Formula & Symmetry & Case & Method & Remark & Result \\
\hline
cubic H$_{6}$IrKSr & F$\bar{4}$3m, #216 & - & SevenNet-l3i5 (machine-learned potential) & - & formation energy -0.52 eV per atom \\
Pb2Fe2OS2F2 & I4/mmm & - & GGA-PBEsol & - & lowest optical phonon at the zone centre (negative if imaginary) 40.73 cm⁻¹ \\
GeS2 & P3121 & - & HISS & - & theoretical smallest direct gap 3.683 eV \\
monoclinic AgAu$_{2}$Cu$_{2}$ & C2/c, #15 & +1.5% (001) biaxial strain, out-of-plane dimension fixed & GGA-PBEsol & - & lowest optical phonon at the zone centre (negative if imaginary) 37.72 cm⁻¹ \\
orthorhombic AgAu$_{2}$Cs$_{4}$Cu & Pmm2, #25 & - & GGA-PBEsol & - & longitudinal speed of sound in a polycrystal 1.881 km/s; transverse speed of sound in a polycrystal 1.006 km/s; elastic Debye temperature 98.91 K \\
orthorhombic Mg$_{2}$S$_{5}$SeSn$_{4}$ & Pmm2, #25 & - & HSE & - & theoretical band gap 0.29 eV \\
Cd2Sn2As2BiSb & C2 & at 1 GPa & GGA-PBEsol & - & theoretical band gap 0.00 eV \\
tetragonal GaIn$_{3}$Sb$_{4}$ & P$\bar{4}$m2, #115 & - & GGA-PBEsol & - & elastic constant C44 28.74 GPa; Poisson's ratio (Hill average) 0.287; Vickers hardness (empirical estimate) 3.345 GPa; longitudinal speed of sound in a polycrystal 3.619 km/s; transverse speed of sound in a polycrystal 1.979 km/s; elastic Debye temperature 204.7 K \\
triclinic Br$_{5}$CsRb$_{3}$Tl & P1, #1 & - & GGA-PBEsol & - & density 4.086 g/cm³; mean distance to the nearest neighbour 3.337 Å; lattice constant a 6.880 Å; lattice constant b 8.388 Å; lattice constant c 8.394 Å; mean distance from Cs to its 6 nearest neighbours 3.507 Å \\
monoclinic Ac$_{2}$AlInTe$_{4}$ & Pm, #6 & - & r2SCAN+SOC & - & hole mass (harmonic mean over directions) 0.303 m_e; energy of mixing from AcAlTe2 and AcInTe2 in the P21/m structure 7.693 meV/atom \\
orthorhombic AgCsMgS$_{2}$ & Cmme, #67 & - & GGA-PBEsol & without LO-TO splitting & highest zone-center phonon 382 cm⁻¹ \\
trigonal Al$_{2}$GaN$_{4}$Sc & P3m1, #156 & uniaxially strained by +1% along [0001] & DFT-LDA & - & theoretical band gap 2.84 eV \\
tetragonal AgGaZn$_{5}$ & P4/mmm, #123 & - & HISS+SOC & - & theoretical band gap 0.00 eV \\
LiNbF6 & C2/m & - & GGA-PBEsol & - & bulk modulus 10 GPa \\
NbIrCo4 & F-43m & - & PBEsol+SOC & - & density of states within about 0.2 eV of the Fermi level 1.536 states/eV per atom; largest spin moment on one atom 1.400 μB; largest orbital moment on one atom, in size 0.096 μB \\
trigonal S$_{3}$Se$_{3}$SiSn$_{2}$ & P3m1, #156 & - & r2SCAN+D3(BJ) & - & electron effective mass 0.49 electron masses \\